[DFT-r2SCAN] La3Ir2Cu3 (space group Cmcm): real part of the dielectric function at 633 nm = 3.5, imaginary dielectric function ε2(633 nm) = 22
[DFT-r2SCAN] Ni₂HfSc (space group Amm2): real part of the dielectric function at 633 nm = -1.8, imaginary dielectric function ε2(633 nm) = 21
[DFT-r2SCAN] InPtCa (space group Pnma): real part of the dielectric function at 633 nm = -3.7, imaginary dielectric function ε2(633 nm) = 12
[DFT-r2SCAN] Sc4Hf3TiN8 (space group R-3m): real part of the dielectric function at 633 nm = -4.4, imaginary dielectric function ε2(633 nm) = 1.5
[DFT-r2SCAN] Ir₂BaBP (space group I4mm): real part of the dielectric function at 633 nm = 3.3, imaginary dielectric function ε2(633 nm) = 13
[DFT-r2SCAN] Ga₄Rh₂RuSr (space group R3̄m): real part of the dielectric function at 633 nm = 3.9, imaginary dielectric function ε2(633 nm) = 18
[DFT-r2SCAN] Ga₃Ir₄ZrCa₂ (space group P4̄m2): real part of the dielectric function at 633 nm = 0.29, imaginary dielectric function ε2(633 nm) = 20
[DFT-r2SCAN] Ru₃Y₂ (space group Cmce): real part of the dielectric function at 633 nm = 2.7, imaginary dielectric function ε2(633 nm) = 24
[DFT-r2SCAN] Mo₂Ta₂C₃ (space group C2/m): real part of the dielectric function at 633 nm = 3.3, imaginary dielectric function ε2(633 nm) = 25
[DFT-r2SCAN] Rh₃Li (space group Imm2): real part of the dielectric function at 633 nm = -21, imaginary dielectric function ε2(633 nm) = 36
[DFT-r2SCAN] Ru₃VTi₂ (space group P4/mmm): real part of the dielectric function at 633 nm = 26, imaginary dielectric function ε2(633 nm) = 37
[DFT-r2SCAN] Ta2VGa2 (space group P4/mbm): real part of the dielectric function at 633 nm = 4.7, imaginary dielectric function ε2(633 nm) = 19
[DFT-r2SCAN] ZnMg₅Ca₆ (space group Cmmm): real part of the dielectric function at 633 nm = -5.9, imaginary dielectric function ε2(633 nm) = 10
[r²SCAN+rVV10] ZrVS4 (space group C2/m): real part of the dielectric function at 633 nm = 9.6, imaginary dielectric function ε2(633 nm) = 9.1
[DFT-r2SCAN] Sn₃Hf₅N (space group P6₃/mcm): real part of the dielectric function at 633 nm = 8.6, imaginary dielectric function ε2(633 nm) = 19
[DFT-r2SCAN] Ca2Zn2Ga (space group C2/c): real part of the dielectric function at 633 nm = -13, imaginary dielectric function ε2(633 nm) = 16
[DFT-r2SCAN] Ga₂Pd₈Sb (space group C2/m): real part of the dielectric function at 633 nm = -5.5, imaginary dielectric function ε2(633 nm) = 16
[DFT-r2SCAN] Al₄GaAu₂La (space group P4/nmm): real part of the dielectric function at 633 nm = 3.9, imaginary dielectric function ε2(633 nm) = 16
[DFT-r2SCAN] MnCr₂GeN (space group I4/mcm): real part of the dielectric function at 633 nm = 4.3, imaginary dielectric function ε2(633 nm) = 18
[DFT-r2SCAN] Sm3Cu4Ge4 (space group Immm): real part of the dielectric function at 633 nm = 5.3, imaginary dielectric function ε2(633 nm) = 17
[DFT-r2SCAN] ZnPd₄Ba₂As₃ (space group P4̄m2): real part of the dielectric function at 633 nm = -7.1, imaginary dielectric function ε2(633 nm) = 11
[DFT-r2SCAN] SnInAu (space group Pnma): real part of the dielectric function at 633 nm = -23, imaginary dielectric function ε2(633 nm) = 34
[DFT-r2SCAN] FeCr₃Ta₄ (space group Pmmm): real part of the dielectric function at 633 nm = 12, imaginary dielectric function ε2(633 nm) = 26
[DFT-r2SCAN] Rh₉WNb₂ (space group P4/mmm): real part of the dielectric function at 633 nm = 8.1, imaginary dielectric function ε2(633 nm) = 44
[DFT-r2SCAN] PtMn₂Cr (space group P4/mmm): real part of the dielectric function at 633 nm = 4.3, imaginary dielectric function ε2(633 nm) = 31
[DFT-r2SCAN] CaZn2Ge2 (space group P4/nmm): real part of the dielectric function at 633 nm = 13, imaginary dielectric function ε2(633 nm) = 20
[DFT-r2SCAN] Sc6MgZn5 (space group Immm): real part of the dielectric function at 633 nm = 0.65, imaginary dielectric function ε2(633 nm) = 17
[DFT-r2SCAN] ZrTiNb (space group C2/m): real part of the dielectric function at 633 nm = -4.8, imaginary dielectric function ε2(633 nm) = 24
[DFT-r2SCAN] MgIr7 (space group Fm-3m): real part of the dielectric function at 633 nm = -22, imaginary dielectric function ε2(633 nm) = 30
[DFT-r2SCAN] Ca3HfZr2As6 (space group C2/m): real part of the dielectric function at 633 nm = 1.6, imaginary dielectric function ε2(633 nm) = 16
[DFT-r2SCAN] Pt₂Pd₂Ru (space group R3̄m): real part of the dielectric function at 633 nm = -26, imaginary dielectric function ε2(633 nm) = 24
[DFT-r2SCAN] AuPt₈B₅ (space group C2/m): real part of the dielectric function at 633 nm = 2.2, imaginary dielectric function ε2(633 nm) = 20